## C$_{32}$H$_{22}$F$_{10}$N$_{2}$O$_{6}$ (space group P$\bar{1}$), substitutional S impurity at the F site, site multiplicity 2, Wyckoff letter i, coordinates 0.26, 0.74, 0.56
HSE06 results
charge-state transition level (0/+) referenced to the VBM: 0.76 eV
charge-state transition level (0/+) under the CBM: 2.78 eV
charge-state transition level (-/0) referenced to the VBM: 2.22 eV
charge-state transition level (-/0) under the CBM: 1.32 eV

## AgAuO2 (space group P21/c), interstitial Au
HSE06 results
remark: further charges may be stable
charge-state transition level (0/+) referenced to the VBM: 1.73 eV
charge-state transition level (0/+) under the CBM: 0.08 eV

## yttrium molybdate (space group P$\bar{4}$2$_{1}$m), H interstitial defect
r2SCAN with HSE06 band edges results
remark: further charges may be stable
charge-state transition level (0/+) referenced to the VBM: 3.32 eV
charge-state transition level (0/+) under the CBM: 1.70 eV

## AgCu$_{2}$PS$_{4}$ (space group Pmn2$_{1}$), interstitial S
HSE06 results
charge-state transition level (0/+) referenced to the VBM: 0.35 eV
charge-state transition level (0/+) under the CBM: 2.07 eV
charge-state transition level (2-/0) referenced to the VBM: 2.01 eV
charge-state transition level (2-/0) under the CBM: 0.41 eV

## Au$_{3}$SbS$_{3}$ (space group R3c), S monovacancy
DD-RSH-CAM results
remark: further charges may be stable
charge-state transition level (0/2+) referenced to the VBM: 0.35 eV
charge-state transition level (0/2+) under the CBM: 1.74 eV
charge-state transition level (2-/0) referenced to the VBM: 1.74 eV
charge-state transition level (2-/0) under the CBM: 0.34 eV

## Pr2O2Te (space group I4/mmm), O vacancy
r2SCAN with HSE06 band edges results
remark: further charges may be stable; 4f levels left out
charge-state transition level (+/2+) referenced to the VBM: 0.73 eV
charge-state transition level (+/2+) under the CBM: 1.63 eV
charge-state transition level (0/+) referenced to the VBM: 1.72 eV
charge-state transition level (0/+) under the CBM: 0.64 eV

## Cu2HgSnTe2Se2 (space group C2), F on Se's site
r2SCAN+rVV10 with HSE06 band edges results
charge-state transition level (-/+) referenced to the VBM: 0.16 eV
charge-state transition level (-/+) under the CBM: 0.21 eV

## AgIn$_{5}$S$_{8}$ (space group F$\bar{4}$3m), substitutional Sr impurity at the Ag site
HSE06 results
charge-state transition level (0/+) referenced to the VBM: 0.94 eV
charge-state transition level (0/+) under the CBM: 0.01 eV

## La3AgSiS7 (space group P63), Al on Si's site
HSE06 results
charge-state transition level (-/+) referenced to the VBM: 0.35 eV
charge-state transition level (-/+) under the CBM: 2.45 eV

## InSiS$_{3}$ (space group C2/m), S monovacancy, site multiplicity 4, Wyckoff letter i, coordinates 0.43, 0, 0.74
HSE06 results
charge-state transition level (-/0) referenced to the VBM: 1.69 eV
charge-state transition level (-/0) under the CBM: 0.60 eV
charge-state transition level (2-/-) referenced to the VBM: 1.94 eV
charge-state transition level (2-/-) under the CBM: 0.35 eV

## β-germanium nitride (space group P6$_{3}$/m), interstitial Ge
HSE06 results
remark: further charges may be stable
charge-state transition level (+/2+) referenced to the VBM: 2.26 eV
charge-state transition level (+/2+) under the CBM: 1.44 eV
charge-state transition level (0/+) referenced to the VBM: 3.65 eV
charge-state transition level (0/+) under the CBM: 0.05 eV

## YBS3O12 (space group C2/c), Be on B's site
HSE06 results
remark: further charges may be stable
charge-state transition level (-/0) referenced to the VBM: 0.74 eV
charge-state transition level (-/0) under the CBM: 6.83 eV

## Ba2SrSeO6 (space group Fm-3m), O vacancy
HSE06 results
remark: further charges may be stable
charge-state transition level (+/2+) referenced to the VBM: 2.35 eV
charge-state transition level (+/2+) under the CBM: 2.21 eV
charge-state transition level (0/+) referenced to the VBM: 2.36 eV
charge-state transition level (0/+) under the CBM: 2.20 eV

## arsenic monosulfide (space group Pbcn), substitutional F impurity at the S site, on the 8d position, fractional coordinates 0.13, 0.12, 0.45
DD-RSH-CAM results
charge-state transition level (-/+) referenced to the VBM: 0.79 eV
charge-state transition level (-/+) under the CBM: 0.48 eV

## InGa$_{3}$O$_{6}$ (space group P$\bar{1}$), H interstitial defect
DD-RSH-CAM results
charge-state transition level (0/+) referenced to the VBM: 5.19 eV
charge-state transition level (0/+) under the CBM: 0.03 eV

## CuNbO$_{3}$ (space group C2/m), substitutional Ni impurity at the Nb site, Wyckoff position 4h (0, 0.2, 0.5)
DD-RSH-CAM results
charge-state transition level (3-/2-) referenced to the VBM: 1.39 eV
charge-state transition level (3-/2-) under the CBM: 1.73 eV

## wurtzite-derived zinc silicon nitride, substitutional P impurity at the Si site
DD-RSH-CAM results
charge-state transition level (0/+) referenced to the VBM: 5.44 eV
charge-state transition level (0/+) under the CBM: 0.05 eV

## Bi$_{2}$Se$_{2}$S (space group Pnma), substitutional Sn impurity at the Bi site, Wyckoff 4c, x = 0.01, y = 0.25, z = 0.17
HSE06 results
remark: further charges may be stable
charge-state transition level (-/+) referenced to the VBM: 0.67 eV
charge-state transition level (-/+) under the CBM: 0.87 eV

## scheelite calcium tungstate, interstitial O
HSE06 results
remark: further charges may be stable
charge-state transition level (0/+) referenced to the VBM: 1.10 eV
charge-state transition level (0/+) under the CBM: 4.59 eV
charge-state transition level (2-/0) referenced to the VBM: 3.08 eV
charge-state transition level (2-/0) under the CBM: 2.61 eV

## BN (space group F-43m), C on B's site next to C on N's site
HSE06 results
remark: at or just beyond a band edge in HSE06
charge-state transition level (2-/0) referenced to the VBM: 5.92 eV
charge-state transition level (2-/0) under the CBM: -0.13 eV

## Sr3Ge2B6O16 (space group P-1), N on O's site, site 2i at 0.29 0.96 0.69
DD-RSH-CAM results
charge-state transition level (0/+) referenced to the VBM: 2.66 eV
charge-state transition level (0/+) under the CBM: 6.29 eV
charge-state transition level (-/0) referenced to the VBM: 4.23 eV
charge-state transition level (-/0) under the CBM: 4.72 eV

## diamond-cubic germanium (space group Fd$\bar{3}$m), complex formed by a substitutional C atom and a Li interstitial defect
HSE06 results
remark: the host may rearrange around C_Ge–Li_i(-1); at or just beyond a band edge in HSE06
charge-state transition level (-/+) referenced to the VBM: 0.84 eV
charge-state transition level (-/+) under the CBM: -0.10 eV

## zirconium triselenide (space group P2$_{1}$/m), substitutional F impurity at the Se site, 2e (0.74, 0.25, 0.45)
HSE06 results
remark: further charges may be stable
charge-state transition level (0/+) referenced to the VBM: 1.00 eV
charge-state transition level (0/+) under the CBM: 0.04 eV

## 4H-silicon carbide, complex formed by a substitutional P impurity at the C site and interstitial C
HSE06 results
remark: P_C–C_i(+3) has rearranged away from the named sites
charge-state transition level (2+/3+) referenced to the VBM: 0.52 eV
charge-state transition level (2+/3+) under the CBM: 2.62 eV